DFT results

With r²SCAN, we obtain for monoclinic Ti8ZnC4 (C2/m) a volume per atom of 13 Å^3/atom.